Computed values

According to DFT (r2SCAN), orthorhombic Hf2ZrGe [Cmcm] has an electric field gradient (EFG) Vzz at hafnium nuclei of -3.64 ×10²¹ V/m², an electric field gradient asymmetry η at the hafnium nucleus of 0.89, an absolute value of the nuclear quadrupole coupling constant of hafnium of 297 MHz, a highest Hf NQR frequency of 58.2 MHz, an electric field gradient (EFG) Vzz at zirconium nuclei of -7.46 ×10²¹ V/m² and an electric field gradient asymmetry η at the zirconium nucleus of 0.08.

At the DFT (r2SCAN) level, MgInSn2 [P4/mmm] shows an electric field gradient (EFG) Vzz at magnesium nuclei of 0.01 ×10²¹ V/m², an electric field gradient (EFG) Vzz at indium nuclei of 0.70 ×10²¹ V/m², an electric field gradient asymmetry η at the indium nucleus of 0.00, an absolute value of the nuclear quadrupole coupling constant of indium of 13.1 MHz, a highest In NQR frequency of 2.19 MHz and an electric field gradient (EFG) Vzz at tin nuclei of -4.90 ×10²¹ V/m².